Computed values

Crystal, Space group, Functional, Remark, Magnetization M [μB per atom]
Co2Ge, Cmcm, DFT-r2SCAN, -, 0.94
Ag3S6TaTi, P3, r²SCAN+rVV10, -, 0.00
Bi6Mg16O25, C2/m, r²SCAN+U, -, 0.00
Ge11Si5O32, Cmmm, DFT-r2SCAN, -, 0.00
CuIr8O18, P2/m, DFT-r2SCAN, the magnetic order is undecided, 0.00
PrCrO3, Pnma, r²SCAN+U, 4f moments left out, 0.00
AsSn2Te, P2/m, r²SCAN+rVV10, -, 0.00
N4O2RbTaTi4, P63/mmc, r²SCAN+rVV10, -, 0.00
chalcopyrite As2BeSn, -, r²SCAN+rVV10, -, 0.00
HgO56P16Si7, P-3, DFT-r2SCAN, the magnetic order is undecided, 0.03
orthorhombic IrSi, -, r²SCAN+rVV10, -, 0.00
InAlO3, C2/m, DFT-HSE06, -, 0.00